First-principles data

Q: What does the study of adsorption in HSE06 (starting from r2SCAN+rVV10's structures) give for the (0001) surface of Bi2GeS4 in R-3m (remark: at this coverage)?
A: The H adsorption energy (HSE06) is 0.98 eV.

Q: What does the study of adsorption in HSE06 (starting from r2SCAN's structures) give for a (100)-oriented surface of Zr5Ge2Sb2 in Cmce, #64?
A: The H adsorption energy (HSE06) is -0.77 eV, the adsorption energy E_ads of OH calculated with the HSE06 hybrid functional is -1.672 eV and the HSE06 adsorption energy difference E_ads(H) − E_ads(OH) is 0.90 eV.

Q: What does the study of adsorption in HSE06 (starting from r2SCAN's structures) give for a (010)-oriented surface of platinum antimonide (Pt3Sb2) in Ibam, #72?
A: The H adsorption energy (HSE06) is -0.20 eV, the adsorption energy E_ads of CO calculated with the HSE06 hybrid functional is -0.799 eV and the HSE06 adsorption energy difference E_ads(H) − E_ads(CO) is 0.60 eV.

Task: estimate the the study of adsorption in HSE06 (starting from r2SCAN+rVV10's structures) result for a (100)-oriented surface of barium sulfide (Ba2S3) in I41md, #109 (remark: at this coverage).
Answer: H adsorption energy (HSE06) 0.76 eV

Task: estimate the the study of adsorption in HSE06 (starting from r2SCAN's structures) result for the (10-14) surface of HfZrN2 in R-3m.
Answer: H adsorption energy (HSE06) -0.368 eV

Task: estimate the the study of adsorption in HSE06 (starting from r2SCAN's structures) result for a (010)-oriented surface of sigma-Ni2P2O7.
Answer: H adsorption energy (HSE06) 1.45 eV

Q: What does the study of adsorption in HSE06 (starting from r2SCAN's structures) give for a (001)-oriented surface of monoclinic AlNbO4 in C2/m, #12?
A: The H adsorption energy (HSE06) is 0.44 eV.

Task: estimate the the study of adsorption in HSE06 (starting from r2SCAN's structures) result for a (20-1)-oriented surface of Sc6CN2 in C2/m, #12.
Answer: H adsorption energy (HSE06) -1.39 eV, N adsorption energy (HSE06) -2.30 eV and HSE06 adsorption energy of H relative to that of N 0.90 eV